DFT-r2SCAN run on La3Ir0.375Nb0.625O7 (Cmcm), configurationally random alloy finished: formation energy = -3.31 eV atom⁻¹
DFT-r2SCAN run on Pt2HfCa(100) surface (P4/mmm), top layer half a plane of Pt, then CaHf finished: surface energy per unit area = 1.44 J m-2
r2SCAN with HSE06 band edges run on La3Mo4O16F (P-1) finished: p-type pinning energy E_pin(p) − E_VBM = 2.03 eV
r2SCAN with HSE06 band edges run on Ba(N3)2 (barium diazide) (P2_1/m), H_i finished: unpaired-spin count for q = +1 = 0.00, unpaired-spin count for q = 0 = 1, unpaired-spin count for q = -1 = 0.00
DFT-r2SCAN run on Rh4HfMg3(101) surface (P4/mmm), top layer half a plane of Mg, then 2 Rh finished: displacement of surface magnesium atoms away from the middle of the slab = -0.01 angstrom
DFT-r2SCAN run on PdO2 (Pnnm), (100) surface, ending in O over Pd finished: displacement of surface oxygen atoms away from the middle of the slab = 0.24 angstrom
r2SCAN with HSE06 band edges run on β-strontium monoaluminate (P6_3), V_O, site 6c at 0.09 0.37 0.51 (remark: further charges may be stable) finished: emission bandwidth at 300 K for hole capture by a center of charge 0 = 0.80 eV
DFT-r2SCAN run on SrRhTeO6 (P312), (10-10) surface, ending in half a plane of SrO2 over Rh, from the bulk band edges finished: EA = 4.37 eV
DFT-HSE06 run on V2MgAg2BaO8 (P-3), v_O, site 6g at 0.09 0.33 0.68 finished: (2+/+) CTL above the VBM = 2.13 eV, (2+/+) CTL below the CBM = 2.29 eV, (+/0) CTL above the VBM = 2.63 eV, donor ionization energy (+/0) = 1.80 eV, acceptor ionization energy (0/-) = 3.27 eV, (0/-) CTL below the CBM = 1.15 eV
DFT-HSE06 run on Ag0.5Cu0.5AlS2 (I-42d), configurationally random alloy finished: calculated E_g = 3.00 eV
DFT-HSE06 run on Ge2SiAs3 (C2/m), S on As's site, site 4i at 0.34 0 0.33 finished: (+/0) CTL above the VBM = 1.06 eV, donor ionization energy (+/0) = 0.04 eV
DFT-HSE06 run on IrPS (P2_13), V_P finished: (+/0) CTL above the VBM = 1.18 eV, donor ionization energy (+/0) = 1.54 eV, acceptor ionization energy (0/-) = 1.62 eV, (0/-) CTL below the CBM = 1.09 eV, (-/2-) CTL above the VBM = 2.03 eV, (-/2-) CTL below the CBM = 0.68 eV
DFT-HSE06 run on arsenopyrite-type RuAsS(001) surface, top layer As, then S, from the bulk band edges finished: EA = 4.19 eV
DFT-r2SCAN run on ZnS0.031O0.969 (F-43m), configurationally random alloy finished: average Zn–O bond length = 1.97 angstrom, average Zn–S bond length = 2.25 angstrom
DFT-r2SCAN run on MnIr0.5Pt0.5 (P4/mmm), configurationally random alloy finished: average Mn–Pt bond length = 2.69 angstrom, average Mn–Ir bond length = 2.68 angstrom, average NN distance d(Pt–Pt) = 2.79 angstrom, average Pt–Ir bond length = 2.79 angstrom, average NN distance d(Ir–Ir) = 2.76 angstrom
r2SCAN+U run on Ba3Mn0.5V1.5O8 (R-3m), configurationally random alloy finished: mean atomic volume = 15.8 Å^3/atom
r2SCAN+rVV10 run on ZrPd2Te3 (P2_1/m) finished: calculated monolayer band gap = 0.00 eV
DFT-r2SCAN run on hexagonal tantalum disilicide, neutral V_Si, Si-rich finished: defect formation enthalpy ΔH_f = 2.02 eV
DFT-r2SCAN run on filled beta-manganese Co2Mo3N, single aluminum impurity atom (remark: it replaces Co; with a chemical potential of 0.0 eV for the replaced atom) finished: solution energy E_sol (elemental solute reference) = -1.13 eV
r2SCAN with HSE06 band edges run on NaAuI4O12 (P1), V_Au (remark: further charges may be stable) finished: (3+/+) CTL above the VBM = 0.70 eV, (3+/+) CTL below the CBM = 2.90 eV, (+/-) CTL above the VBM = 2.24 eV, (+/-) CTL below the CBM = 1.36 eV, (-/3-) CTL above the VBM = 2.47 eV, (-/3-) CTL below the CBM = 1.13 eV
DFT-r2SCAN run on romarchite (tin(II) oxide), (Y_Sn–F_O) defect complex (remark: F_O–Y_Sn(+2) has rearranged away from the named sites) finished: E_b (> 0 is attractive) for F_O• + Y_Sn• → (F_O-Y_Sn)•• = 0.11 eV
DFT-HSE06 run on SrB2O4 (strontium metaborate) (Pbcn), H_i finished: (+/-) CTL above the VBM = 4.07 eV, (+/-) CTL below the CBM = 2.76 eV
r2SCAN+rVV10 run on Bi2Pb4S7 (R-3m) finished: layer exfoliation energy = 17.7 meV/Å², energy cost per atom of exfoliating a layer = 20 meV atom⁻¹, ionization potential of the 2D sheet = 6.03 eV, electron affinity of an isolated layer = 5.19 eV
r2SCAN with HSE06 band edges run on MgCu2SiSe2S2 (Fmm2), V_S finished: unpaired-spin count for q = +2 = 0.00, unpaired-spin count for q = 0 = 0.00, unpaired-spin count for q = -1 = 1, unpaired-spin count for q = -2 = 0.00